Calculated properties

Calculations on the (110) surface of NbW2Mo (F-43m) (11.2 Å thin film) with TASK (remark: doubtful) yield an average DOS within approximately ±0.2 eV of the Fermi level of 0.571 states/eV per atom.

Calculations on Mg3SnSe4 (I-42m) with HSE yield a calculated VBM–CBM gap of 1.67 eV.

With HSE03, we obtain for L21 HoCu2In a magnetic moment per atom of 0.87 μ_B/atom.

With r²SCAN+rVV10, we obtain for Y2Au4ZnGa3 (C222) an average DOS within approximately ±0.4 eV of the Fermi level of 0.430 states/eV per atom.

Calculations on the (100) surface of La5SnTe4 (I4/m) (10.2 Å thin film) with r²SCAN yield a surface energy of 0.73 J/m^2.

With GGA-PBEsol, we obtain for ZrIrCu (Cmcm) a lowest Γ-point phonon frequency excluding acoustic modes (imaginary reported as negative) of 92.74 1/cm.

Calculations on C15 LaRh2 with DFT-LDA (remark: doubtful: the average over energy may be far from the value at the Fermi level itself, and can even change the other way) yield an average DOS within approximately ±0.4 eV of the Fermi level of 0.764 states/eV per atom.

With GGA-PBEsol, we obtain for ordered PbS0.6Se0.4 (I4/mmm) a modulus of rigidity (Hill average) of 31.70 GPa, a Young's modulus E in the Hill approximation of 80.27 GPa, an elastic constant C11 of 97.46 GPa, an elastic constant C12 of 59.61 GPa, an elastic constant C13 of 14.12 GPa and an elastic constant C33 of 144.2 GPa.

Calculations on Rb3TiCl6 (R-3) with r²SCAN+D3(BJ)-ATM yield a magnetic moment per atom of 0.10 μ_B/atom.

Calculations on Zn at the Mo position in tetragonal strontium molybdate (site fraction 1/8) with r²SCAN yield a lattice parameter along the a axis of 5.423 Å, a lattice constant c of 12.05 Å, an avg. dopant–NN distance (4 neighbors) of 1.918 Å and a volume change per atom of 0.976 %.

Calculations on the (111) surface of Y2FeGa6 (Fm-3m) (14.8 Å thin film) with r²SCAN yield a calculated VBM–CBM gap of 0.00 eV.

With optB88-vdW, we obtain for the (110) surface of SrMg2Y (P4/mmm) (13.9 Å thin film) an electron work function of 2.30 eV.

Calculations on the (110) surface of MgNbZn2 (P4/mmm) (8.3 Å thin film) with mBEEF yield an electron work function of 4.07 eV.

With SCAN+rVV10, we obtain for S at the O position (next to 4 La) in pyrochlore La2Ir2O7 (site fraction 1/28) (remark: doubtful: it includes the strain energy of another functional's geometry) an energy of substitution of 7.07 eV.

Calculations on a neutral Nb-on-Ti antisite in TiSi2NbC4 (P3m1) (32 atoms per supercell, pure elements as reference) with MS0 (remark: doubtful: it includes the strain energy of another functional's geometry) yield an energy of formation of 1.01 eV.

With HSEsol, we obtain for the (110) surface of VSnS4 (Imma) (4.9 Å thin film) (remark: doubtful) an ionization potential of 6.36 eV.